Simulation summary

DFT (PBEsol) gives Ti3VAl2N2 (P-6m2, #187) a formation energy of -1.17 eV per atom.